According to DFT-r2SCAN, the Ta-Nb-Pt compound TaNb<sub>3</sub>Pt<sub>8</sub> in Immm, no. 71 (remark: doubtful: the cell and its end members may not have kept one structure) has an energy of mixing from TaPt2 and NbPt2 in the I4/mmm structure of 0.156 meV/atom. At the DFT-HSE06 level, the Ta-Nb-Pt compound TaNbPt<sub>4</sub> in Cmmm, no. 65 (remark: doubtful: it includes the strain energy of another functional's geometry) shows an energy of mixing from TaPt2 and NbPt2 in the I4/mmm structure of -0.538 meV/atom.